Calculated properties

tetragonal Bi2OSCl2 [P-4m2, tetragonal] was studied in DFT (PBEsol), where its softest optical mode frequency at q = 0 (negative if unstable) equals -82.66 1/cm.
monoclinic SnNiAg2 [Pm, monoclinic] was studied in PET-OMat-S (machine-learned potential), where its softest optical mode frequency at q = 0 (negative if unstable) equals 43.35 1/cm.
A two-dimensional (2D) nanosheet of tantalum(IV) sulfide (TaS2) was studied in DFT (PBE), where its softest optical mode frequency at q = 0 (negative if unstable) equals 218.4 1/cm.
Within PET-MAD-S 1.6 (machine-learned potential), orthorhombic ordered NbAs0.5P0.5 [Imm2, orthorhombic] is found to have a softest optical mode frequency at q = 0 (negative if unstable) of 158.1 1/cm.
Within DFT (PBEsol), InAlAsSb [P3m1] (+1% uniaxial strain along [11-20], other dimensions held) is found to have a softest optical mode frequency at q = 0 (negative if unstable) of 30.04 1/cm.
orthorhombic ordered Ta1.5Nb0.5O5 [Amm2, orthorhombic] was studied in PET-MAD-S 1.6 (machine-learned potential), where its softest optical mode frequency at q = 0 (negative if unstable) equals 44.57 1/cm.
Within DFT (PBEsol), orthorhombic LiCsO [Cmcm, orthorhombic] is found to have a softest optical mode frequency at q = 0 (negative if unstable) of 55.42 1/cm, a ⟨ε_∞⟩ of 3.078 and a directionally averaged long-wavelength refractive index of 1.754.
Within DFT (PBEsol), tetragonal vanadium dioxide (VO2) [P4_2/mnm, tetragonal] (fixed SnO2 cell) is found to have a softest optical mode frequency at q = 0 (negative if unstable) of -388.1 1/cm.
Within MACE-MPA-0 (machine-learned potential), hexagonal ordered Si0.25Ge0.75 [P-6m2, hexagonal] ([1-100] axis strained uniaxially by -1%) is found to have a softest optical mode frequency at q = 0 (negative if unstable) of 59.09 1/cm.
Within SevenNet-l3i5 (machine-learned potential), hexagonal Cu6PtRh [P-6m2, hexagonal] is found to have a softest optical mode frequency at q = 0 (negative if unstable) of 66.71 1/cm.
Within MACE-MPA-0 (machine-learned potential), orthorhombic Ga3Fe3N4Cl4 [Imm2, orthorhombic] is found to have a softest optical mode frequency at q = 0 (negative if unstable) of 60.37 1/cm.
Within PET-OMAD-S (machine-learned potential), trigonal zinc silicon nitride (ZnSiN2) [P3m1, trigonal] ([1-100] axis strained uniaxially by +1.6%) is found to have a softest optical mode frequency at q = 0 (negative if unstable) of 153.4 1/cm.